Calculated properties

Cd$_{3}$ZnHg$_{2}$O$_{6}$ (C2/m, #12) / DFT-r2SCAN (remark: doubtful: the cell and its end members may not have kept one structure) / energy relative to the composition-weighted average of CdHgO$_{2}$ and CdZnO$_{2}$ in their R$\bar{3}$m forms 57.33 meV per atom